Calculated properties

## bcc W Σ3 (112)[1-10] coherent twin boundary with Ta at the boundary, substitutional at W site, 1.36 solute atoms/nm²
DFT (r2SCAN) results
remark: the solute's site lies off the boundary plane
shortest tantalum-tungsten distance: 2.77 Å
net atomic charge of the Ta solute from Bader analysis: 0.83 e
increase in normal expansion over the pure, solute-free grain boundary: 0.02 Å